DFT results

* strontium gold germanide (Sr3Au2Ge2) (space group No. 12), (001) surface, 14.5 Å thick film: GGA-PBEsol surface energy σ 0.83 J m⁻²
* rubidium platinum arsenide (Rb2PtAs2) (space group No. 63), (100) surface, 9.9 Å thick film: PET-OMat-S (machine-learned potential) surface energy σ 0.21 J m⁻²
* scandium aluminum tantalum oxide (ScAlTa2O8) (space group No. 65), (010) surface, 10.1 Å thick film: r²SCAN surface energy σ 0.62 J m⁻²
* vanadium chromium aluminum carbide (V3CrAl2C2) (space group No. 156), (11-20) surface, 5.7 Å thick film: GGA-PBEsol surface energy σ 3.10 J m⁻²